First-principles data

[GGA-PBEsol] ZrSiO4 (zirconium orthosilicate) (I41/amd), Au_i, minimum-energy geometry along the jump path (remark: not checked against measurements): relaxation volume (charge +1, Fermi level at the valence band top) = 13.5 Å³, relaxation volume (charge +1, Fermi level at the conduction band bottom) = 17.7 Å³